When the Mn-Ni-Al compound Mn₂NiAl [Pmma] is calculated with PBE, the calculated band-gap energy is 0.00 eV. When the cadmium vanadium fluoride CdVF₄ [P2₁/c] (start: HSE06) is calculated with spin-polarised G0W0 from HSE06 (with PBE+U's spin-orbit coupling added), the SOC-corrected G₀W₀ bandgap (HSE06 starting point) is 3.35 eV, the exchange splitting of the conduction band minimum from G0W0 on top of HSE06 including spin-orbit coupling is 0.09 eV and the onset of unoccupied d states measured from EC (G0W0+SOC, HSE06 starting point) is 4.01 eV. When NaSiAsO5 [P1] is calculated with r2SCAN, the D_calc is 4.18 g/cm3, the formation energy ΔEcp relative to the most competing phases is 66 meV/atom and the crystal binding energy relative to isolated atoms is 4.94 eV atom⁻¹. When LuSBr [Pmmn] (gap: HSE06, wavelength: 589, thickness: 500) is calculated with r2SCAN+D4 with independent particles and HSE06's gap, at 589 nm, the refractive index at 589 nm (for photon energies below the direct gap) is 2.19 and the double refraction at 589 nm (if that is longer than the direct-gap wavelength) is 0.146.